crystal	space group	system	method	remark	result
Mn2RuSn	F-43m	-	DFT (PBEsol)	doubtful	density of states within about 0.2 eV of the Fermi level 0.558 states/eV per atom; mean Fermi velocity 1.883 10⁵ m/s; spin polarisation near the Fermi level 84.19 %; largest spin moment on one atom 3.177 μB
BaOs4Sb12	Im-3	neutral Sb vacancy, 34-atom cell, from the pure elements	r²SCAN+SOC	doubtful: it includes the strain energy of another functional's geometry	formation energy 2.78 eV
Sc₃SnO(100)	P4/mbm, #127	9.2 Å film	r²SCAN+rVV10	-	work function 2.78 eV
Hf₄RhZn	P4/mmm, #123	Ti_Hf defect (13-fold site), 1 in 16	PET-MAD-S 1.6 (machine-learned potential)	-	substitution energy 0.13 eV
TaNiSi	R-3m	(10-11) surface, 6.6 Å film	r2SCAN meta-GGA	-	mean distance to the nearest neighbour 2.368 Å; distance between the film's outermost nuclei 5.492 Å; shortest distance between two atoms 2.309 Å
Hf₄InSn	P4/mcc, #124	Ta_Hf defect, 1 in 16	HSE06 hybrid DFT	-	density of states within about 0.4 eV of the Fermi level 0.444 states/eV per atom
TiRh₂Sn	I4/mmm, #139	-	r2SCAN meta-GGA	-	density of states within about 0.4 eV of the Fermi level 0.538 states/eV per atom
PbCdSn₂Se₂S₂	C2/m, #12	-	HSE06 hybrid DFT	-	computed band gap 0.67 eV
SrCa₃Pd₂Ni₂As₈	Cm, #8	-	r2SCAN meta-GGA	-	mean distance from Sr to its 15 nearest neighbours 3.302 Å; mean distance from Ca to its 15 nearest neighbours 3.316 Å
body-centered cubic vanadium	-	Co_V defect, 1 in 32	r2SCAN meta-GGA	-	density of states within about 0.4 eV of the Fermi level 1.476 states/eV per atom
Sc6FeRu8Sn3	Cm	close pair	r2SCAN meta-GGA	-	shortest distance between the two Fe atoms 3.060 Å
wurtzite-stannite Ag₂HgGeS₄	-	-	MACE-MPA-0 (machine-learned potential)	-	bulk modulus 50 GPa
SnZrO3	R-3	sheet, 2 layers	r²SCAN+rVV10	-	computed band gap 2.66 eV
SrMnF6	R-3m	(11-20) surface, 10.7 Å film	DFT (PBEsol)	-	surface energy 0.18 J/m2
LaIrAl6	P4/mmm	-	DFT-LDA	-	density of states within about 0.4 eV of the Fermi level 0.337 states/eV per atom
Mg2InBi	Pmmn	(100) surface, 13.3 Å film	HSE06 hybrid DFT	doubtful: the cells may differ in a second way, such as a distortion that only some of them made, so their differences needn't come from the stated change	work function 3.83 eV